Computed values

At the r2SCAN level, the (100) facet of tetragonal zirconium trialuminide (10.0 Å film) shows a γ_surf of 1.81 J m⁻².